First-principles data

the gas-phase reaction NbF4(NMe2) → NbF4 + NMe2 was studied in CCSD(T)//PBE0-D3(BJ) (remark: not checked against measurements), where its bond strength as the dissociation enthalpy at T = 298 K equals 308.9 kJ/mol.

Within r2SCAN-D4//PBE0-D3(BJ), the gas-phase reaction ZnMe(OPh) → ZnMe + OPh (remark: not checked against measurements) is found to have a bond strength as the dissociation enthalpy at T = 298 K of 296.3 kJ/mol.

the gas-phase reaction Si(NCO)(OMe)3 → Si(OMe)3 + NCO was studied in PBE0-D3(BJ) (remark: not checked against measurements), where its bond strength as the dissociation enthalpy at T = 298 K equals 523.3 kJ/mol and its reaction entropy ΔS<sub>r</sub> (298 K, 1 bar) equals 161 J/(mol K).

Within ωB97M(2)//PBE0-D3(BJ), the gas-phase reaction GaMe2(iBu) → GaMe2 + iBu (remark: not checked against measurements) is found to have a bond strength as the dissociation enthalpy at T = 298 K of 308.5 kJ/mol.

Within ωB97M-V//PBE0-D3(BJ), the gas-phase reaction WF5Br → WF5 + Br is found to have a bond strength as the dissociation enthalpy at T = 298 K of 223.9 kJ/mol, a reaction Gibbs free energy at 298 K and 1 bar of 177 kJ/mol, a reaction Gibbs free energy at 500 K and 1 bar of 145 kJ/mol and a reaction Gibbs free energy at 700 K and 1 bar of 114 kJ/mol.

the gas-phase reaction AlH2(NCO) → AlH2 + NCO was studied in ωB97M(2)//PBE0-D3(BJ) (remark: not checked against measurements), where its bond strength as the dissociation enthalpy at T = 298 K equals 524.3 kJ/mol.

Within r2SCAN-D4//PBE0-D3(BJ), the gas-phase reaction CoCp(C4H6) → CoCp + butadiene (C4H6: butadiene) (remark: not checked against measurements) is found to have a bond strength as the dissociation enthalpy at T = 298 K of 306.8 kJ/mol.

the gas-phase reaction GeMe3(OH) → GeMe2(OH) + Me was studied in PBE0-D3(BJ), where its bond strength as the dissociation enthalpy at T = 298 K equals 325.0 kJ/mol and its reaction entropy ΔS<sub>r</sub> (298 K, 1 bar) equals 163 J/(mol K).

the gas-phase reaction Cu(guan) → Cu + guan (guan: N,N'-diisopropyl-2-dimethylamidoguanidinato) was studied in ωB97M-V//PBE0-D3(BJ) (remark: not checked against measurements), where its bond strength as the dissociation enthalpy at T = 298 K equals 264.2 kJ/mol, its reaction Gibbs free energy at 298 K and 1 bar equals 223 kJ/mol, its reaction Gibbs free energy at 500 K and 1 bar equals 194 kJ/mol and its reaction Gibbs free energy at 700 K and 1 bar equals 166 kJ/mol.

the gas-phase reaction Si(OH)3 → Si(OH)2 + OH was studied in r2SCAN-D4//PBE0-D3(BJ) (remark: not checked against measurements), where its bond strength as the dissociation enthalpy at T = 298 K equals 351.0 kJ/mol.

Within PBE0-D3(BJ), the gas-phase reaction GeMe3Br → GeMe2Br + Me is found to have a bond strength as the dissociation enthalpy at T = 298 K of 323.3 kJ/mol and a reaction entropy ΔS<sub>r</sub> (298 K, 1 bar) of 171 J/(mol K).

Within PBE0-D3(BJ), the gas-phase reaction SiMe2(OH)2 → SiMe2(OH) + OH (remark: not checked against measurements) is found to have a bond strength as the dissociation enthalpy at T = 298 K of 536.4 kJ/mol and a reaction entropy ΔS<sub>r</sub> (298 K, 1 bar) of 169 J/(mol K).